DFT results

* rhombohedral H5 K1 Rb4 [#166], (0001) biaxial strain, ε = -1%: r2SCAN+D3(BJ) theoretical band gap 3.4 eV